Calculated properties

- beta-Si3N4, Pt_i, charge -1, spin 1/2, about C3h symmetry, nucleus: Pt with 9 N at 2.55 to 2.93 Å and 3 Si at 2.58 Å, part of the defect and with the most spin: PBEsol on HSE06 geometries (remark: this charge is never the stable one) N↑ − N↓ in the atom's Voronoi cell 0.354 electrons
- Si, Mn_Si, charge -2, spin 5/2, about Td symmetry, nucleus: Si with 4 Si at 2.33 to 2.36 Å, 3.87 Å from the atom with the most spin, mean of 12 alike: PBEsol on HSE06 geometries N↑ − N↓ in the atom's Voronoi cell 0.018 electrons
- ferroelectric orthorhombic HfO2, V_Hf–V_O complex, charge -1, spin 1/2, on the O site with 3 Hf at a mean 2.10 Å, about C1 symmetry, nucleus: Hf with 7 O at 2.08 to 2.23 Å, 2.08 Å from the atom with the most spin: hybrid DFT (HSE06) (remark: this charge is never the stable one; the electron may be partly the host's own) N↑ − N↓ in the atom's Voronoi cell -0.006 electrons, d contribution to the site's PAW-sphere spin magnetisation -0.007 electrons
- 4H-SiC, Ni_Si, 4H polytype, charge +1, spin 1/2, on the hexagonal site of Si, about Cs symmetry, nucleus: Si with 4 C at 1.87 to 1.89 Å, 3.13 Å from the atom with the most spin, mean of 2 alike: DD-PBE0 on HSE06 geometries N↑ − N↓ in the atom's Voronoi cell 0.014 electrons
- alpha-quartz SiO2, C_Si–F_O complex, charge 0, spin 1/2, about C1 symmetry, nucleus: Si with 4 O at 1.61 to 1.64 Å, 2.66 Å from the atom with the most spin: DD-PBE0 on HSE06 geometries N↑ − N↓ in the atom's Voronoi cell 0.003 electrons